Simulation summary

Formula	Space group	Method	Germanium 4s occupation number per atom	Occupied Ge 4s band center relative to the valence band maximum [eV]	Germanium 4p occupation number per atom	Occupied Ge 4p band center relative to the valence band maximum [eV]	Vanadium 3d occupation number per atom	Occupied V 3d band center relative to the valence band maximum [eV]
GeVO₄	I4₁md, tetragonal	r2SCAN+U	0.6	-8.21	0.9	-5.41	2.9	-2.91